Calculated properties

r2SCAN+rVV10//rev-vdW-DF2 gives the reaction Si3H8* → SiH3SiH2SiH2* + H* on Si-terminated IrSi(011) (axes b < a < c) precovered with 2.5 CH2CHCH2 per nm² (periodic surface cell of 1.57 square nanometres) (remark: not checked against measurements; it may split as it lands; the layer rearranges into a higher form than its reference, and a lower one may exist; an adsorbate has partly split; an adsorbed state may be short-lived) a reaction energy relative to isolated adsorbed species, without coadsorbate interactions of -1.80 eV.
optB88-vdW//rev-vdW-DF2 predicts that CH3C(C)NH2 adsorbed on Pt(111) (remark: the same calculation in rev-vdW-DF2 missed its lab check) has a formation energy referenced to gas-phase CH<sub>4</sub>, NH<sub>3</sub> and H<sub>2</sub> of 1.95 eV.
rev-vdW-DF2 gives ring fragment cyclo[C(CH<sub>3</sub>)(NCH<sub>3</sub>)N(CH<sub>3</sub>)SiH<sub>2</sub>] on Ni/Si-terminated NiSi(010), axes b < a < c (remark: a bond is so stretched that an adsorbate may be little more than its pieces; some starts fell apart, so it may be short-lived) a d(N_ads–Si_surf), shortest of 1.93 Å, a d(C_ads–Ni_surf), shortest of 2.10 Å, a d(Si_ads–Ni_surf), shortest of 2.26 Å, a d(H_ads–Ni_surf), shortest of 1.65 Å, a longest C-N bond length in the adsorbate of 1.56 Å and an adsorbate C–C bond length of 1.51 Å.
HISS + one-dimensional multiphonon theory with HSE06 coupling gives Be on Ga's site next to Ca on Ga's site in wurtzite GaN (space group P63mc) (net spin 1 μB at charge +1 and 0 μB at charge 0) (remark: the carrier changes its orbital on the way; from an extrapolated curve; such values missed their lab check badly, and real capture can be far faster) a direct nonradiative multiphonon hole capture cross section at room temperature, initial charge state 0 of 2.2e-15 cm².
RPBE//rev-vdW-DF2 predicts that dissociation of MoO<sub>2</sub>(acac)2* into MoO(acac)2* and O* on Mo(321) predosed with 5.4 Al per nm² (1.67 nm² cell, acac: acetylacetonate) has an activation energy from the adsorbed reactant of 0.75 eV and an E<sub>TS</sub> − E(gas-phase reactant) of -2.00 eV.
r²SCAN predicts that a Ga atom (bonded to 4 O; 3.89 Å from the defect) at interstitial H (charge -1; as H on metal; nearest metals Ga at 1.7 Å, In at 1.9 Å, In at 2.4 Å, Ga at 2.9 Å and Ga at 3.4 Å) in amorphous In-Ga oxide (In:Ga = 1:2) (remark: not checked against measurements; a learned potential made the glass; usually not the lowest form at this charge; without the cell's charged background, about 0.2 eV higher per unit of positive charge; with the core hole its sign may differ) has an initial-state Ga 1s core-level binding energy shift relative to the Ga average in the defect-free film of -0.41 eV and an initial-state Ga 1s core-level shift (CLS) from the same atom's binding energy in the pristine structure of -0.06 eV.
ωB97M-V/SMD//B3LYP-D4 predicts that the aqueous cleavage of the Si-O bond of Si(OH)3-OAs(OH)2 (a cluster model of arsenic-doped oxide) by OH⁻ with N(CH3)4⁺ (3 additional explicit water molecules, 1 M preassociated etchant, alternative associative pathway, not the lowest path found) (remark: this method missed its lab check) has a free energy of activation ΔG<sub>act</sub> (25 °C, max. rise from reactants or any prior minimum) of 53.5 kJ/mol.
GGA-PBEsol gives the band of the bend of OH bonded to Hf and O (mixed with the torsion of OH bonded to Si; bend of OH bonded to Hf and Si; the lower in wavenumber of 2 such; 2 modes per cell) at the reacting site after the step O-HfCl3* + H2O2 → O-HfCl2(OOH)* + HCl (earlier: HfCl4 binds at O-H and loses Cl as HCl) on (101) surface of α-cristobalite SiO<sub>2</sub> with 4.9 Q³ silanols/nm² (slab model with a cell area of 1.6 nm²) (remark: such values missed their lab check in r2SCAN+rVV10; the product may have lower forms; less sure, as it couples to atoms that were held) an intensity-weighted average harmonic wavenumber of 684 cm⁻¹.
r²SCAN predicts that interstitial Cr in Dy2O3 (space group Ia-3) (remark: a lower state may be missing; 4f moments left out) has a number of unpaired spins in charge state +5 of 1, a number of unpaired spins in charge state +4 of 2, a number of unpaired spins in charge state +3 of 3, a number of unpaired spins in charge state +2 of 4, a number of unpaired spins in charge state +1 of 1 and a local magnetic moment on the Cr atom in charge state +5, within its PAW sphere of 0.93 Bohr magnetons.
r²SCAN predicts that a Ga atom (bonded to 6 O; 3.94 Å from the defect) at an O vacancy (charge 0; the missing O was bonded to 2 In and 2 Ga; nearest metals In at 1.7 Å, Ga at 1.7 Å, In at 2.1 Å, Ga at 2.9 Å and Ga at 3.6 Å) in amorphous In-Ga mixed oxide with a molar In-to-Ga ratio of 2:1 (remark: not checked against measurements; a learned potential made the glass; includes a lasting rearrangement of the glass; with the core hole its sign may differ) has an initial-state Ga 1s core-level binding energy shift relative to the Ga average in the defect-free film of 0.04 eV and an initial-state Ga 1s core-level shift (CLS) from the same atom's binding energy in the pristine structure of -0.07 eV.
r2SCAN with HSE06 band edges gives Pt<sub>Mg</sub> in cubic MgSe<sub>4</sub>Zn<sub>3</sub> (space group P-43m) (alloy with an ordered atomic arrangement) (remark: spin-orbit coupling matters here, and is left out; less sure for a partly filled d or f shell; the host's gap may be too narrow) a (+/0) CTL above the VBM of 0.94 eV, a (+/0) CTL below the CBM of 1.69 eV, a (0/-) CTL above the VBM of 1.87 eV and a (0/-) CTL below the CBM of 0.77 eV.
RPBE predicts that CO adsorbate on the clean (110) surface of niobium (non-dissociative adsorption, θ = 0.81 nm⁻²) has a length of the shortest adsorbate-to-surface C-Nb bond of 2.04 Å.
HSE06 on r2SCAN geometries predicts that an In atom (bonded to 5 O at 2.04 to 2.22 Å) in a-In–Ga–Zn–O with cation ratio In:Ga:Zn = 1:4:1 (pristine, quenched model 3) (remark: such values missed their lab check, which had only other elements; a learned potential made the glass) has a QCC C_Q for In-115 of 135 MHz.
RPBE on r2SCAN geometries gives an extra Pt atom in amorphous Ta75Si25 (relaxed from the largest voids, mean over sites) (remark: the same calculation in r2SCAN missed its lab check; a learned potential made the glass; single hops understate the barrier to diffusion) a migration barrier of the lowest-energy single hop, relative to its starting site of 0.83 eV and an E<sub>sol</sub> at the TS of the minimum-barrier hop (vs. bulk Pt) of 0.75 eV.
r²SCAN gives Mg on Zr's site in monoclinic ZrO2 (space group P21/c) (charge 0, C1 symmetry, local vibrational mode: the only one, mainly a stretch of O-O) (remark: its lab check passed, but had no case like this) a harmonic ¹⁶O → ¹⁸O isotope shift for the defect O atom of -24.8 cm⁻¹ and a Δω<sub>harm</sub> (¹⁶O → ¹⁸O, one O at 1.49 Å from the defect O) of -23.3 cm⁻¹.
PBEsol on r2SCAN+rVV10 geometries gives an unsupported (10-10) nanosheet of 6 cation layers taken from the wurtzite polymorph of AlN (P6_3mc) (1 La_Al in a bare 3×2 cell of 92 Å², dopants in the innermost layers) (remark: not checked against measurements) a solution energy (taking up rock-salt LaN and giving off wurtzite AlN) of 2.692 eV per La and an absolute value of the change in the vacuum potential jump on dopant incorporation of 0.11 eV.
ωB97M-V/SMD//B3LYP-D4 predicts that Si–O bond cleavage in SiF<sub>3</sub>-OSiH<sub>3</sub> (a cluster model of SiO<sub>2</sub>) by HF<sub>2</sub>⁻ in aqueous solution (etchant 1 mol dm⁻³, 1 additional explicit solvent water, associative mechanism) (remark: this method missed its lab check; with so few waters the barrier may be far off) has a free energy of activation ΔG<sub>act</sub> (25 °C, max. rise from reactants or any prior minimum) of 27.8 kJ/mol and a log10 of the pseudo-first-order Eyring rate constant per bond in s⁻¹ at 25 °C and 1 mol/L etchant of 7.9.
rev-vdW-DF2 gives Al(CH<sub>3</sub>)<sub>2</sub> adsorbed on the mixed aluminum/cobalt-terminated (110) face of CoAl already covered with 3.3 CH<sub>2</sub>CHCH<sub>2</sub> species per square nanometer (periodic surface cell of 0.91 square nanometres) (remark: this method missed its lab check on clean surfaces; an adsorbed state may be short-lived) an adsorption energy relative to that on the clean surface (positive = destabilized) of 0.04 eV.
LAK with a full core hole on r2SCAN geometries gives an O atom (of a hydroxyl; neighbours Ga at 1.83 Å (which has 4 O), Zn at 2.00 Å (4 O); H at 1.035 Å; 1.04 Å from the defect) at interstitial H (charge +1; as a hydroxyl; nearest metals Ga at 2.3 Å, Zn at 2.3 Å, Ga at 2.4 Å, Ga at 2.6 Å and Zn at 2.8 Å) in amorphous Ga-Zn mixed oxide with a molar Ga-to-Zn ratio of 1:1 (remark: such values missed their lab check; a learned potential made the glass) a shift in the O K-edge absorption threshold with respect to the same atom without the defect of 1.85 eV and an O K-edge absorption centroid shift relative to the same atom without the defect of 1.02 eV.
PBE0-D3(BJ)/SMD//B3LYP-D4 gives the aqueous oxidation of the Ge-Ge bond of Ge(SiH3)2(OH)-GeH3 (a cluster model of SiGe) by peracetic acid (3 further explicit waters, etchant at 1 mol/L, one-step oxidation) (remark: this method missed its lab check; the change with temperature is unreliable; ωB97M-V's barriers for Ge and SiGe are far above those from measured etch rates) a log10 of the pseudo-first-order Eyring rate constant per bond in s⁻¹ at 80 °C and 1 mol/L etchant of -5.2.
ωB97M-V/C-PCM//B3LYP-D4 predicts that the aq. reaction producing HCl + Si(OH)(SiH<sub>3</sub>)(OSiH<sub>3</sub>)<sub>2</sub> from HOCl + SiH(SiH<sub>3</sub>)(OSiH<sub>3</sub>)<sub>2</sub> (non-ionized species at 1 mol·L⁻¹ in pure water, solvent not modeled explicitly) (remark: checked against only a few measurements) has a ΔG of reaction (25 °C) of -364.5 kJ/mol.
HSE06 ΔSCF gives a Si atom (bonded to 3 Si at 2.35 Å and 1 Ge at 2.39 Å; 2.4 Å from the defect's centre; 7.6 Å into the Si0.75Ge0.25 from the other interface) at interstitial H (charge -1; 7.8 Å into the Si0.75Ge0.25 from the interface) in a stack of coherent epitaxial Si<sub>0.75</sub>Ge<sub>0.25</sub> film on Si(001) (remark: atoms' shifts narrowly missed their lab check; one small model of the interface; the frozen core made Si's shifts 12% too large in test molecules) a Si 2p BE shift vs. the same atom without the defect of -0.33 eV.
RPBE predicts that Ru at the coherent interface of Rh(111) with Ru(0001) (one solute per 0.75 nm² of interface, lattice-matched at 1:1 surface cells with a 0° twist, mismatch strain of -0.6% and -0.6% taken up by Ru) (remark: the same calculation in r2SCAN missed its lab check; an idealized interface, with no sites tried inside the Ru; the conductor would break within itself first) has a Rice-Wang change in work of separation per solute atom, solute on the Rh fracture surface (negative if embrittling) of -0.10 eV.
HSE gives interstitial O in amorphous InGaZnO4 (cooled at 3 K/ps) (at a site where it rests at charge 0 as a peroxide ion, with O bonded to Ga at 2.01 Å, In at 2.19 Å, In at 2.30 Å, and O bonded to Zn at 1.96 Å, In at 2.42 Å) (remark: a learned potential made the glass; not checked against measurements, and a related check on crystals missed; one site in one model) a (0/2-) CTL above the VBM of 1.75 eV.